Computed values

ordered Hf0.5Zr0.25Ti0.25O2 (P-42m, no. 111), +1.5% biaxial strain parallel to (001), zero out-of-plane strain by LDA+U -> calculated minimum direct band gap 3.565 eV
Al4NPAs2 (Cm, no. 8) by PBEsol -> lowest zone-center optical phonon frequency (negative if imaginary) 72.21 1/cm
Fe-Co-Ni compound Fe7Co5Ni2 (P2/m, no. 10), +2% uniaxial strain parallel to [001] by PBEsol -> first-shell Ni bond distance (max.) 2.794 Å, avg. transverse strain εT -0.857 %
SnMgGe2N4 (Cm, no. 8), under biaxial strain of +2.4% in the (001) plane by PBEsol (remark: doubtful: the k-points may have missed a band edge, or a crossing of bands) -> conduction-band effective mass 0.65 mₑ
ordered Ga0.5Al0.5N (Pmc21, no. 26) by PBEsol -> calculated band gap Eg 3.0 eV
strontium cadmium zinc arsenide (SrCdZnAs2) (P3m1, no. 156), +3% biaxial strain parallel to (0001), zero out-of-plane strain by r2SCAN+D4 -> total energy per atom referenced to zero strain 17.78 meV per atom, average in-plane stress (tensile positive) 3.658 GPa
barium mercury sulfide (BaHgS2) (R-3m, no. 166) by PBEsol -> directionally averaged hole effective mass (harmonic mean) 0.793 mₑ, isotropic shear modulus μ (Hill approximation) 3.33 GPa, Hill Young's modulus EH 9.61 GPa, elastic constant C11 30.06 GPa, elastic constant C12 20.49 GPa, elastic constant C13 25.15 GPa
ordered In0.2Al0.8As0.8Sb0.2 (Imm2, no. 44), +1.2% uniaxial strain parallel to [100] by LDA -> conduction-band effective mass 0.12 mₑ